Compound; Symmetry; System; Functional; Remark; Result
ordered In0.2Al0.8Sb; R3m, No. 160; -; PBE; -; "elastic constant C13 24.12 GPa; elastic constant C33 92.52 GPa; elastic constant C44 23.37 GPa; Poisson's ratio (Hill average) 0.259; Vickers hardness (empirical estimate) 4.069 GPa; longitudinal speed of sound in a polycrystal 4.338 km/s"
ordered W0.5Mo0.5S2; Pm, No. 6; atomically thin sheet, 1 layer; revTPSS; doubtful: it includes the strain energy of another functional's geometry; energy of formation -0.9 eV per atom